First-principles data

ordered Hf0.25Zr0.5Ti0.25S2 [Cm], neutral sulfur vacancy (site 6 of 8), simulation box of 24 atoms
functional: rVV10
remark: doubtful: the moment doesn't fit the electron count, so bands are partly filled on this k-mesh
net spin magnetic moment per cell: 1.372 μ_B
maximum atom-resolved spin moment: 0.211 μ_B

LiNbO3-type ZnTiO3 [R3c], hafnium atom occupying a zinc lattice site, on 1 of 8 sublattice sites
functional: r²SCAN
net spin magnetic moment per cell: 2 μ_B
maximum atom-resolved spin moment: 0.301 μ_B

sodalite-type Ca4Al6O13, arsenic atom occupying an oxygen lattice site (3-fold site), on 1 of 26 sublattice sites
functional: TASK
net spin magnetic moment per cell: 1 μ_B
maximum atom-resolved spin moment: 0.410 μ_B

Li2BaSiSSe3 [Cm], chlorine atom occupying a selenium lattice site (site 1 of 2), on 1 of 12 sublattice sites
functional: SOGGA
net spin magnetic moment per cell: 0.997 μ_B
maximum atom-resolved spin moment: 0.238 μ_B

NaGeSbO5 [C2/c], nitrogen atom occupying an oxygen lattice site (site 2 of 3), on 1 of 20 sublattice sites
functional: N12
net spin magnetic moment per cell: 1 μ_B
maximum atom-resolved spin moment: 0.639 μ_B

NbOBrI2 [C2], neutral I vacancy (site 1 of 2), 30-atom cell
functional: rVV10
net spin magnetic moment per cell: 1 μ_B

ScMoO4F [C2/m], neutral fluorine self-interstitial, simulation box of 28 atoms
functional: r²SCAN
net spin magnetic moment per cell: 1 μ_B
maximum atom-resolved spin moment: 0.287 μ_B

ordered Ga0.6Al0.4As0.6Sb0.4 [Imm2], neutral arsenic self-interstitial, simulation box of 30 atoms
functional: r²SCAN
remark: doubtful
net spin magnetic moment per cell: 0.429 μ_B
maximum atom-resolved spin moment: 0.067 μ_B

LiInPb2O6 [R3], neutral Pb vacancy (site 2 of 2), 30-atom cell
functional: r²SCAN+rVV10
net spin magnetic moment per cell: 4 μ_B
maximum atom-resolved spin moment: 0.837 μ_B

CsGaBiH [P3m1], neutral hydrogen self-interstitial, simulation box of 36 atoms
functional: optB88-vdW
remark: doubtful
net spin magnetic moment per cell: 0.248 μ_B
maximum atom-resolved spin moment: 0.036 μ_B

MgCdZnSe3 [Cm], neutral zinc vacancy, simulation box of 36 atoms
functional: r²SCAN
net spin magnetic moment per cell: 1.997 μ_B
maximum atom-resolved spin moment: 0.245 μ_B

NaSe [P63/mmc], Sb substituting for Se, 1 in 16
functional: optB88-vdW
net spin magnetic moment per cell: 0.911 μ_B
maximum atom-resolved spin moment: 0.445 μ_B

LiSnBr3, neutral lithium vacancy in a sheet, simulation box of 20 atoms
functional: r²SCAN+D3(BJ)
net spin magnetic moment per cell: 0.965 μ_B
maximum atom-resolved spin moment: 0.231 μ_B

MgC2 [P42/mnm], copper atom occupying a magnesium lattice site, on 1 of 16 sublattice sites
functional: r²SCAN
net spin magnetic moment per cell: 1 μ_B
maximum atom-resolved spin moment: 0.535 μ_B

GeSi5 [P-6m2], arsenic atom occupying a silicon lattice site (site 2 of 5), on 1 of 40 sublattice sites
functional: DD-r²SCANH
remark: doubtful
net spin magnetic moment per cell: 0.500 μ_B
maximum atom-resolved spin moment: 0.006 μ_B

OsTlO3 [R-3], neutral thallium antisite on the osmium site, simulation box of 40 atoms
functional: rMS-RPBEl
net spin magnetic moment per cell: 1 μ_B
maximum atom-resolved spin moment: 1.154 μ_B